Simulation summary

We ran DFT (PBEsol) on La4ZrN5 [I4] and found that its density is 7.12 g/cm³, its energy above competing phases is 21 meV/atom and its states at Fermi level is 0.22 per eV per atom. We ran r2SCAN+rVV10 on Cu2HgSnSe3S [Cm, no. 8] and found that its density is 6.34 g/cm³, its energy above competing phases is 17 meV/atom and its cohesive energy is 3.29 eV/atom. We ran DFT (r2SCAN) on Ti3Tc2Sn [P4/mmm, no. 123] and found that its density is 7.87 g/cm³, its energy above competing phases is -2 meV/atom, its cohesive energy is 5.49 eV/atom and its states at Fermi level is 0.29 per eV per atom. We ran DFT (r2SCAN) on Zr3Re2Ga [P-3m1, no. 164] and found that its density is 10.93 g/cm³ and its states at Fermi level is 0.40 per eV per atom. When Hf6Sn2As [P-62m, no. 189] is calculated with DFT (r2SCAN), the density is 12.21 g/cm³, the energy above competing phases is -9 meV/atom, the cohesive energy is 5.91 eV/atom and the states at Fermi level is 0.30 per eV per atom. When Ca2SiO4 (Pnma) is measured, the density is 3.127 g/cm³ (α'H, high-temperature polymorph). When gamma-Ca2SiO4 [Pnma, no. 62] is calculated with DFT (r2SCAN), the density is 2.98 g/cm³, the energy above competing phases is -24 meV/atom and the cohesive energy is 6.20 eV/atom. We ran r2SCAN+rVV10 on CuAlTeSe [Cc] and found that its density is 5.12 g/cm³, its energy above competing phases is 15 meV/atom and its cohesive energy is 3.81 eV/atom. When Zr3Zn3O [Fd-3m, no. 227] is calculated with r2SCAN+rVV10, the density is 7.40 g/cm³, the energy above competing phases is 12 meV/atom, the cohesive energy is 4.79 eV/atom and the states at Fermi level is 0.59 per eV per atom.